r²SCAN+rVV10 with HSE06 band edges predicts that Ca_Cs in CsOH·3H2O (#14) has a number of unpaired spins in charge state +1 of 0.00 and a number of unpaired spins in charge state 0 of 1.

r²SCAN gives wurtz-stannite Li2CdSiS4(010) (Li2S2-terminated, with S beneath) a surface formation energy of 0.3 J m⁻².

r²SCAN+U gives BaAg2MnV2O8(10-10) (#147) (terminated by O (out of AgVO2), with AgVO (out of AgVO2) and O beneath) an energy of occupied surface states above the valence band maximum of 0.44 eV and a mean in-plane tensile surface stress of 1.7 N/m.

r²SCAN predicts that BaMo4O8(PO4)2 (#121) has a hull distance of 0.0 meV per atom, a cohesive energy of the solid of 5.71 eV per atom and a density of 4.43 g/cm3.

r²SCAN predicts that CaGa2O4(100) (#33) (terminated by 3 O, with CaO beneath, from the bulk band edges) has a CBM depth below vacuum of 3.0 eV.

r²SCAN with HSE06 band edges predicts that As_Se in TlPt2Se3 (#164) has a number of unpaired spins in charge state +1 of 0.00, a number of unpaired spins in charge state 0 of 1 and a number of unpaired spins in charge state -1 of 0.00.

HSE predicts that the (10-2) surface of LaAs2 (P21/c) (ending in As over LaAs, from the bulk band edges) has a CBM depth below vacuum of 4.1 eV.

DD-RSH-CAM predicts that Tl on Pb's site in Pb3GeO5 (P21) (site 2a at 0.01 0 0.02) has a (+/0) donor level above the valence band of 0.96 eV, a (+/0) donor level below the conduction band of 3.00 eV, a (0/-) acceptor level above the valence band of 1.30 eV and a (0/-) acceptor level below the conduction band of 2.65 eV.